First-principles data

r²SCAN predicts that a Zn atom (bonded to 4 O; 3.67 Å from the defect) (the lower in coupling of 2 such) at interstitial H (charge -1; as H on metal; nearest metals Zn at 1.7 Å, Zn at 1.9 Å, Zn at 2.0 Å, Zn at 3.1 Å and Zn at 3.4 Å) in amorphous indium gallium zinc oxide with an atomic ratio of In:Ga:Zn = 1:3:6 (remark: such values missed their lab check; a learned potential made the glass; usually not the lowest form at this charge; includes a lasting rearrangement of the glass) has a C_Q(⁶⁷Zn) of 13.8 MHz and an asymmetry ηQ of the quadrupole coupling tensor of 0.71.